Calculated properties

formula & space group & system & theory & remark & result & experimental value \\
\hline
ZrTiSe$_{2}$Te$_{2}$ & Pm, No. 6 & - & optB86b-vdW & - & N(E) within ~0.2 eV of E$_{F}$ 0.318 states/eV per atom & - \\
NaAlSi & Cmme & As substituting for Si, under -1% of biaxial strain in the (110) plane, 1 in 8 & PET-OMat-S (machine-learned potential) & - & ΔE$_{sub}$ -0.89 eV & - \\
Re$_{2}$MoO$_{9}$ & P$\bar{3}$m1, No. 164 & - & DFT (PBEsol) & - & N(E) within ~0.4 eV of E$_{F}$ 0.183 states/eV per atom & - \\
Ga2Al5P2As5 & Cm & - & PBE0@PBE & - & calculated width of the largest electronic gap close to E$_{F}$ 2.486 eV; calculated energy of the lowest unoccupied state relative to the highest occupied state 2.486 eV & - \\
RbBSe$_{3}$ & P2$_{1}$/c, No. 14 & - & PW91 & doubtful: it includes the strain energy of another functional's geometry & formation enthalpy -0.56 eV per atom & - \\
Na$_{2}$Cd$_{3}$S$_{4}$ & P$\bar{4}$3m, No. 215 & Pt atom occupying a Na lattice site (PtNa) (site 2 of 2), 1 out of 8 & DFT (PBEsol) & - & ΔE$_{sub}$ 3.64 eV & - \\
Cd4ZnS3Se2 & Cm & As substituting for S (site 1 of 3), 1 in 9 & hybrid DFT (HSE06) & doubtful & total spin magnetic moment of the cell 0.000 μB; maximum local spin moment 0.000 μB & - \\
anatase titanium dioxide & I4$_{1}$/amd, No. 141 & (100) facet, 5.7 Å slab & SevenNet-0 (machine-learned potential) & - & surface formation energy 0.58 J/m² & TiO2 (anatase, I41/amd): mean surface energy = 0.74 J/m² (anhydrous surface) \\
GeSi$_{3}$ & P$\bar{6}$m2, No. 187 & - & DFT (PBEsol) & - & lattice parameter a 3.874 angstrom; lattice constant c 12.78 angstrom & - \\
InSc$_{2}$BN$_{4}$ & Cm, No. 8 & - & PET-OMat-S (machine-learned potential) & - & formation enthalpy -0.83 eV per atom & - \\
antifluorite sodium oxide & - & - & HSE06@PBE & - & calculated E$_{g}$ 3.50 eV & - \\
AgAu$_{2}$ & Immm, No. 71 & (010) facet, 4.1 Å slab & DFT (PBEsol) & - & surface formation energy 1.21 J/m² & - \\
Ga$_{3}$AlSb$_{4}$ & Pm, No. 6 & - & r2SCAN0 & - & calculated width of the largest electronic gap close to E$_{F}$ 1.421 eV; calculated energy of the lowest unoccupied state relative to the highest occupied state 1.421 eV & - \\
Li$_{16}$I$_{15}$Br & Im$\bar{3}$m, No. 229 & - & HSE06@PBE & - & calculated width of the largest electronic gap close to E$_{F}$ 5.157 eV; calculated energy of the lowest unoccupied state relative to the highest occupied state 5.157 eV & - \\
MoRu & P$\bar{6}$m2, No. 187 & (11$\bar{2}$0) facet, 5.5 Å slab & DFT (PBEsol) & - & work function φ 4.42 eV & - \\
BaPbMoWO$_{8}$ & I$\bar{4}$, No. 82 & - & DFT (PBEsol) & - & formation enthalpy -2.27 eV per atom & - \\
Janus PtSSe & P3m1 & sheet, 4 layers & DFT (LDA) & doubtful & work function φ 5.79 eV & - \\
InGaSb2 & P3m1 & (11-20) surface, 8.9 Å film & PBE+D3 & - & electron affinity (EA) 3.79 eV & - \\
CdAlGaS$_{4}$ & I$\bar{4}$, No. 82 & - & PBEsol+D3(BJ) & - & conduction-band effective mass 0.24 m0 & - \\
ScIn$_{2}$N$_{3}$ & Cmc2$_{1}$, No. 36 & (100) facet, 16.0 Å slab & DFT (LDA) & - & electron affinity (EA) 4.62 eV & - \\
HfTiSi$_{4}$ & Amm2, No. 38 & - & DFT (PBE) & - & lattice parameter a 3.618 angstrom; lattice constant b 3.613 angstrom; lattice constant c 14.14 angstrom; mass per unit volume 6.086 g/cm3; mean nearest-neighbor separation 2.538 angstrom; minimum nearest-neighbour distance 2.409 angstrom & - \\
NbRuAl$_{2}$ & I$\bar{4}$m2, No. 119 & (100) facet, 3.9 Å slab & rSCAN & - & N(E) within ~0.2 eV of E$_{F}$ 0.902 states/eV per atom & - \\
Ta2Ag3W3 & R-3m & - & EAM (force field) & - & bulk modulus 248 GPa & - \\
MgZnSe$_{2}$ & P3m1, No. 156 & - & HSE06@PBE & - & calculated width of the largest electronic gap close to E$_{F}$ 2.748 eV; calculated energy of the lowest unoccupied state relative to the highest occupied state 2.748 eV & - \\